formula  symmetry  method  theoretical band gap [eV]
InAl2P3  I-4m2  DD-RSH-CAM  2.29
AgSb  P21/m  HSE06  0.00